Simulation summary

* Mg2Cu4S3Se3 (P3m1, #156): DFT-r2SCAN electronic DOS in a window of about ±0.4 eV centered on the Fermi energy 0.664 states/eV per atom
* zirconium niobium oxide (ZrNbO4) (P21/m, #11): DFT-PBE (remark: doubtful) electronic DOS in a window of about ±0.4 eV centered on the Fermi energy 0.541 states/eV per atom
* hafnium zirconium titanium nitride (HfZr3Ti2N6) (Cm, #8), (001) biaxial strain, ε = +1%: DFT-r2SCAN electronic DOS in a window of about ±0.4 eV centered on the Fermi energy 0.381 states/eV per atom, energy relative to the unstrained structure 3.594 meV per atom, mean biaxial stress (tension positive) 5.039 GPa
* W-Nb-Al compound WNbAl10 (P312, #149), -3% [0001] uniaxial strain: rev-vdW-DF2 (remark: doubtful) electronic DOS in a window of about ±0.4 eV centered on the Fermi energy 0.299 states/eV per atom
* Sb (antimony) (Im-3m, #229): vdW-DF electronic DOS in a window of about ±0.4 eV centered on the Fermi energy 0.704 states/eV per atom, G_VRH 12.97 GPa, isotropic Young's modulus in the Voigt–Reuss–Hill (VRH) scheme 35.58 GPa, Poisson's ratio (Hill) 0.371, polycrystalline longitudinal elastic wave velocity vl 3.060 km/s, transverse sound velocity vt of the polycrystalline aggregate 1.384 km/s [experiment: Sb (R-3m): shear modulus = 20.6 GPa, Young's modulus = 75.8 GPa, Poisson's ratio = 0.33 (293 K), longitudinal speed of sound = 3420 m/s; Sb (α-As type, R-3m): transverse speed of sound = 1800 m/s]
* Ti2TaCo6Al3 (Pmm2), +1% biaxial strain in the (001) plane: DFT-r2SCAN (remark: doubtful) electronic DOS in a window of about ±0.4 eV centered on the Fermi energy 0.521 states/eV per atom, spin polarization near the Fermi level 10.95 %, maximum atom-resolved spin moment 1.459 Bohr magnetons
* tantalum tungsten boride (TaWB4) (P-6m2, #187), in the unit cell of ZrWB4: WC electronic DOS in a window of about ±0.4 eV centered on the Fermi energy 0.264 states/eV per atom
* MgAu2P (Pnma), on the lattice of MgNi2P: DFT-r2SCAN electronic DOS in a window of about ±0.4 eV centered on the Fermi energy 0.265 states/eV per atom
* PbSi2Ge3 (Cm), +2.25% biaxial strain in the (100) plane, other dimensions held: DFT-PBEsol electronic DOS in a window of about ±0.4 eV centered on the Fermi energy 0.136 states/eV per atom, energy relative to the unstrained structure 10.35 meV per atom, mean biaxial stress (tension positive) 2.883 GPa
* spinel LiTi2O4 (Fd-3m, #227), (001) biaxial strain, ε = +0.75%: DFT-PBEsol electronic DOS in a window of about ±0.4 eV centered on the Fermi energy 0.337 states/eV per atom, energy relative to the unstrained structure 0.630 meV per atom, mean biaxial stress (tension positive) 1.525 GPa
* niobium titanium oxide (NbTi5O12) (C2/m, #12), -2.4% (001) biaxial strain, out-of-plane dimension fixed: GFN1-xTB (tight binding) (remark: doubtful: the average over energy may be far from the value at the Fermi level itself, and can even change the other way) electronic DOS in a window of about ±0.4 eV centered on the Fermi energy 0.300 states/eV per atom
* tantalum aluminum carbide (Ta2Al3C4) (P63/mmc, #194): DFT-r2SCAN electronic DOS in a window of about ±0.4 eV centered on the Fermi energy 0.125 states/eV per atom